First-principles data

(100) surface of rutile (P42/mnm) TiO2, with water at a chemical potential of -1.5 eV from a free molecule's energy at 0 K, lowest termination found; r²SCAN+rVV10 (remark: not checked against measurements); surface energy: 1.17 J/m²; water coverage: 0 H2O per nm²
(001) surface of tetragonal (P42/nmc) ZrO2, indexed on the primitive cell, with water at a chemical potential of -1.0 eV from a free molecule's energy at 0 K, lowest termination found; r²SCAN+rVV10 (remark: this method missed its lab check); surface energy: 1.44 J/m²